Computed values

Crystal; Symmetry; System; Method; Remark; Result
gas-phase dissociative ionization e⁻ + Si(NH2)(NMe2)2 → Si(NH2)(NMe2) + NMe2⁺ (rearranged) + 2 e⁻; -; -; CCSD(T)//ωB97X-D3(BJ); not checked against measurements; thermochemical threshold at 0 K 7.59 eV
wurtzite ZnO; P63mc, hexagonal; fluorine-vacancy pair (FO–VZn), total magnetic moment 1 μB for q = 0 and 0 μB for q = -1; HSE06 + one-dimensional multiphonon theory; "from an extrapolated curve; near or past the s-wave limit, so it only shows fast capture; such values missed their lab check badly, and real capture can be far faster"; "hole capture cross-section σ_p at 300 K via direct multiphonon emission, defect charge q = -1 before capture 5.4e-13 cm²; hole capture cross-section σ_p at 150 K via direct multiphonon emission, defect charge q = -1 before capture 9.4e-13 cm²; hole capture cross-section σ_p at 450 K via direct multiphonon emission, defect charge q = -1 before capture 4.2e-13 cm²; hole capture coefficient C_p at 300 K by direct multiphonon capture, initial charge state -1 4.9e-06 cm³/s; activation energy of the hole capture cross section near 300 K for charge state -1 -0.02 eV"
gas-phase dissociative electron attachment e⁻ + Ti(CH2Ph)Cl3 → Ti(CH2Ph)Cl2 + Cl⁻; -; -; B2GP-PLYP-D3(BJ)//ωB97X-D3(BJ); not checked against measurements; thermochemical threshold at 0 K 0.50 eV
Nb_Hf near the a-HfO2/a-SiO2 interface; -; 0.2 Å into the amorphous HfO2 from interface 2, at a site bonded to 7 O, Fermi level at the VBM of amorphous HfO2, against bcc Nb and hcp Hf; HSE06; "one site in one model; includes a wider rearrangement of the stack; not converged with the cell's size; a hybrid's energy for a metal is a doubtful reference; not checked against measurements"; "E_form(q = -3) 16.11 eV; E_form(q = -4) 21.59 eV"
amorphous InGaZnO4 with 6.9 OH per nm²; -; "C atom (in C7H12NOZr; bonded to H, 2 C and Zr; one of 5 alike) of the adsorbed product of the step O-Zr(C5H5)(NMe2)2* + H2O → O-Zr(C5H5)(NMe2)(OH)* + HNMe2 (earlier: ZrCp(NMe2)3 binds at O-H and loses NMe2 as HNMe2), coverage 0.86 per nm²"; r2SCAN ΔSCF on r2SCAN+rVV10 geometries; "its lab check passed, but had no case like this; one small patch, and a learned potential made the glass; the surface is metastable, as it has a lower form; the product may have lower forms"; E_B(C 1s) (adsorbate-free surface E_vac = 0, calibrated to one experimental line) 289.15 eV
amorphous 10:1:1 indium-gallium-zinc oxide; -; "O atom (bonded to 3 In; 3.04 Å from the defect) at an O vacancy (charge +2; the missing O was bonded to 4 In; nearest metals In at 2.3 Å, In at 2.5 Å, In at 2.5 Å, In at 3.1 Å and In at 3.6 Å)"; r2SCAN; "such values missed their lab check; a learned potential made the glass"; "¹⁷O quadrupole coupling constant (C_Q) 4.60 MHz; asymmetry parameter η of the electric field gradient tensor 0.84"
amorphous 3:2:1 indium-gallium-zinc oxide; -; "In atom (with a share of the trapped electrons; neighbours O at 2.05, 2.23, 2.25 and 2.27 Å; nearest metal Ga at 2.84 Å; 1.78 Å from the defect) at an O vacancy with one H 2.0 Å away (charge -1; as H on metal; the missing O was bonded to 3 In and 1 Ga; the metals nearest to the vacant site are Ga at 1.8 Å, In at 1.8 Å, In at 2.2 Å, In at 2.4 Å and Ga at 3.8 Å)"; r2SCAN; "such values missed their lab check, which had only other elements; a learned potential made the glass; it may ionize in a larger cell; metals trap two of the electrons, and in HSE06 such forms are almost never as stable as charge +1; the sign means little, as η is near 1"; "quadrupole coupling constant C_Q of ¹¹⁵In -166 MHz; asymmetry parameter η of the electric field gradient tensor 0.97"
reaction Hf(CpH)(NH2)* → Hf(CpH)* + NH2* on Hf/N-terminated HfN(100); -; -; optB88-vdW//rev-vdW-DF2; the same calculation in rev-vdW-DF2 missed its lab check; activation barrier relative to the adsorbed reactant 1.20 eV
gaseous MoO2Cl(OEt); -; name: chloro(ethoxo)dioxomolybdenum; binary-encounter-Bethe (BEB) theory on G0W0 levels//ωB97X-D3(BJ); not checked against measurements; "total electron ionization (EI) cross-section maximum 17.6 Å²; electron energy at which the ionization cross section peaks 84 eV"
H interstitial close to the Si(111)/Si3N4 interface; -; d = 2.4 Å into Si from interface 2, 1-fold Si coordination for q = +1, 1-fold for q = -1; HISS; "one site in one model; the same calculation in HSE06 missed its lab check"; effective correlation energy U_eff at charge state 0 -0.61 eV
SiBr2I2 on Si-terminated ZrSi2(021) (cell axes c < a < b); -; -; optB88-vdW//rev-vdW-DF2; "the same calculation in rev-vdW-DF2 missed its lab check; some starts fell apart, so it may be short-lived"; "E_ad (negative = bound) -0.96 eV; formation energy relative to HBr(g), SiH4(g), HI(g) and H2(g) -3.87 eV"
GaF3(01-12) at its fivefold site; -; reaction GaH* + F* + SiH4(g) → GaH2* + SiH3F(g) at a top Ga atom (originally bonded to 5 F), 2.01 nm² cell; rev-vdW-DF2//r2SCAN+rVV10; "not checked against measurements; a state may be metastable"; reaction energy of ligand uptake 0.09 eV
HfCp(NMe2)3 adsorbed on a free monolayer of WS2; -; non-dissociative adsorption, θ = 0.72 nm⁻²; r2SCAN+rVV10; -; "surface preparation energy (distortion to the adsorption geometry) 0.00 eV; molecular deformation energy on adsorption 0.06 eV; interaction energy of adsorbate and substrate frozen in their adsorbed geometries -0.79 eV; nonlocal vdW term of the adsorption energy -0.64 eV"
the aqueous cleavage of the Si-O bond of Si(OH)3-OAl(OH)2(H2O) (a cluster model of a silicate of Al) by HF; -; 3 further explicit waters, etchant at 1 mol/L, associative path; ωB97M-V/C-PCM//B3LYP-D4; "this method missed its lab check; the change with temperature is unreliable; the metal has fewer neighbors than in many solids, so may react far more easily than its film; the metal may hold too few waters; forms with a further bridge, which can be much lower, were left out"; log₁₀(k_TST/s⁻¹) per bond (80 °C, [etchant] = 1 M) 4.7
amorphous 4:2:3 indium-gallium-zinc oxide; -; "O atom (of a hydroxyl; neighbours In at 2.13 Å (which has 5 O), Zn at 2.16 Å (4 O), In at 2.22 Å (5 O); H at 0.976 Å; 0.98 Å from the defect) at interstitial H (charge +1; as a hydroxyl; nearest metals In at 2.6 Å, In at 2.7 Å, Zn at 2.9 Å, In at 3.2 Å and In at 3.3 Å), 1 eV broadening, energies calibrated against the measured ZnO peak"; r2SCAN with a full core hole; "such values missed their lab check; a learned potential made the glass"; "O K-edge onset energy (σ = 0.25 Mb) 533.38 eV; centroid energy of the O K-edge absorption spectrum between 528 and 548 eV 539.47 eV; energy of the 1st of 3 peaks in the oxygen K-edge X-ray absorption spectrum 535.7 eV; energy position of oxygen K-edge XANES peak 2 of 3 538.4 eV; oxygen K-edge NEXAFS peak position (3rd peak out of 3) 544.2 eV"
(2×1)-reconstructed Si(100) surface with one NH2/H pair on every dimer and all NH2 on the same side of the row; -; etch step (*Si)2(*SiH)Si(NH2) + HBr(g) → (*Si)2SiBr(NH2) + *SiH2 (HBr breaking the Si-Si dimer bond), 1.18 nm² supercell; HSE06-D3(BJ)//r2SCAN+rVV10 with a ωB97M-V cluster correction; not checked against measurements; product energy minus the sum of the isolated reactant energies -1.24 eV
hydroxylated monoclinic HfO2(-111), with 2.3 terminal OH and 2.3 bridging OH per nm²; -; "band of the bend of OH bonded to two Hf (the lower in wavenumber of 2 such; 2 modes per cell) at the reacting site before the step O-H* + Si2Cl6 → O-Si(SiCl3)Cl2* + HCl (SiCl3 = trichlorosilyl), 1.3 nm² cell"; r2SCAN+rVV10; such values missed their lab check in r2SCAN+rVV10; "harmonic freq. (intensity-weighted avg.) 936 cm⁻¹; ω_harm (D in place of H) 679 cm⁻¹"
hydroxylated (101) surface of α-cristobalite SiO2, 4.9 OH nm⁻², all single silanols; -; "reaction O-W(NtBu)2(NMe2)* + OH → O-W(NtBu)2(OH)* + NMe2 (ligand's substitution by a radical; following O-H* + W(NtBu)2(NMe2)2 → O-W(NtBu)2(NMe2)* + HNMe2; the grafted W is bonded to one O of the surface), surface cell area 1.63 nm²"; r2SCAN+rVV10; -; d_W-O (new bond, final state) 1.90 Å
amorphous 5:1:3 indium-gallium-zinc oxide; -; Ga atom (bonded to 6 O at 1.88 to 2.22 Å), no defects, quench #6; r2SCAN; "such values missed their lab check; a learned potential made the glass"; "⁷¹Ga quadrupole coupling C_Q (eQV_zz/h) 20.5 MHz; asymmetry parameter η of the electric field gradient tensor 0.10"
SiI2CH3* → CH3* + SiI2* on Si-terminated Mo5Si3(110); -; -; harmonic transition-state theory on optB88-vdW//rev-vdW-DF2; the same calculation in rev-vdW-DF2 missed its lab check on barriers; "log10 k_fwd (s⁻¹) at 200 °C -0.3; log10 k_fwd (s⁻¹) at 300 °C 2.0; log10 k_fwd (s⁻¹) at 400 °C 3.6; log10(k_rev/s⁻¹) at 300 °C, per site at unit coverages 0.1"
non-crystalline In-Ga oxide of metal composition In:Ga = 1:2; -; "Ga atom (bonded to 5 O; 3.33 Å from the defect) (the lower in coupling of 2 such) at interstitial H (charge +1; as a hydroxyl; nearest metals Ga at 2.3 Å, Ga at 2.5 Å, Ga at 2.6 Å, In at 2.8 Å and In at 2.9 Å)"; HSE06 on r2SCAN geometries; "such values missed their lab check; a learned potential made the glass"; ⁷¹Ga quadrupole coupling C_Q (eQV_zz/h) -13.2 MHz
amorphous 5:1:6 indium-gallium-zinc oxide; -; "O atom (bonded to 2 In and 2 Zn; 2.67 Å from the defect) at interstitial H (charge -1; as H on metal; nearest metals Zn at 1.6 Å, In at 2.0 Å, Zn at 2.4 Å, Zn at 2.6 Å and Zn at 3.2 Å)"; LAK on r2SCAN geometries; "such values missed their lab check; a learned potential made the glass; usually not the lowest form at this charge; includes a lasting rearrangement of the glass"; ¹⁷O quadrupole coupling constant (C_Q) 1.66 MHz
Ta(CH3)(NH)Cl* dissociation into Ta(NH)Cl* + CH3* on the nitrogen-terminated (10-11) surface of ε-TaN; -; -; optB88-vdW//rev-vdW-DF2; this method puts whole depositions too far uphill; reaction energy at infinite separation of the adsorbed species 0.20 eV
the reaction Rh(EtCp)(cod)* → Rh(cyclo[CH2CH2CHCHCH2CHCHCH])(EtCp)* + H* on Rh(111) precovered with 7.6 O per nm²; -; 1.57 nm² cell, cod: 1,5-cyclooctadiene; RPBE//rev-vdW-DF2; "includes a transfer of charge that depends on the cell, and is probably overstated; the layer has a lower arrangement that the search missed; the layer rearranges into a higher form than its reference, and a lower one may exist; the search may have missed a lower arrangement of the layer; the reactant is unbound in this method, so this means little"; activation barrier relative to the adsorbed reactant 1.66 eV